[DD-PBE0 on HSE06 geometries] baddeleyite-type hafnium dioxide, V_{O}, charge +1, spin 1/2, on the O site with 3 Hf at a mean 2.08 Å, about C1 symmetry, nucleus: Hf with 6 O at 2.03 to 2.17 Å, 4.1 Å from the atom with the most spin (remark: hardly checked against measurements for such a metal; the orbital term is left out, and may be large; the isotropic part lacks core polarization): isotropic hyperfine coupling constant of ¹⁷⁷Hf = 106 MHz, axial part (A∥ − A_iso)/2 of the ¹⁷⁷Hf hyperfine tensor = 8.91 MHz